DFT results

Calculations on AlGa<sub>4</sub>N<sub>2</sub>P<sub>2</sub>Sb [Imm2] with r2SCAN-L (remark: doubtful: the cell and its end members may not have kept one structure) yield a Ga<sub>4</sub>AlP<sub>4</sub>Sb–Ga<sub>4</sub>AlN<sub>4</sub>Sb mixing energy (Imm2 endmembers as reference) of 58.28 meV per atom.